Calculated properties

2D PbSe (monolayer, SnS prototype), polar initial guess, then relaxed by PBEsol (remark: not checked against measurements; it has no polar well) → lattice constant along the armchair axis 4.326 Å, lattice constant along the zigzag axis 4.326 Å, thickness between its outer atomic planes 2.85 Å, polar displacement of the metals along the armchair axis 0.000 Å